At the r²SCAN with half a core hole level, an O atom (neighbours Ga at 1.90 Å (which has 5 O), In at 2.25 Å (6 O), In at 2.25 Å (6 O), In at 2.32 Å (5 O)) in low-density amorphous InGaZnO4 (5.53 g/cm³) (defect-free quenched configuration #1, spectral broadening 1 eV, measured ZnO peak used as the energy calibration standard) (remark: such values missed their lab check; a learned potential made the glass) shows a rising-edge energy at 0.25 Mb in the O K-edge absorption spectrum of 531.38 eV, an O K-edge absorption centroid position in the 528–548 eV window of 538.95 eV, an O K-edge XANES peak energy (peak 1 of 3) of 535.0 eV, an O K-edge photoabsorption peak location (no. 2 of 3) of 539.1 eV and an energy position of peak 3 of 3 in the O K-edge absorption spectrum of 546.2 eV.